crystal; symmetry; system; functional; remark; result
theta-alumina; -; aluminum-site vacancy (V_Al), charge -1, spin 1, on the Al site with 4 O at a mean 1.77 Å, about C2h symmetry, nucleus: Al with 4 O at 1.73 to 1.80 Å, 3.2 Å from the atom with the most spin, mean of 2 alike; r²SCAN on HSE06 geometries; the sign means little, as η is near 1; quadrupole coupling constant CQ(²⁷Al) -5.07 MHz
wurtzite aluminum nitride; No. 186; vacancy–vacancy defect pair (V_N–V_Al), charge +3, spin 3/2, about Cs symmetry, nucleus: Al with 4 N at 1.87 to 1.90 Å, 1.9 Å from the atom with the most spin, mean of 2 alike; PBEsol on HSE06 geometries; "a state with opposed spins is lower; the ground state is unsure"; "quadrupole coupling constant CQ(²⁷Al) 3.67 MHz; net unpaired spin inside the atomic Voronoi polyhedron 0.004 electrons"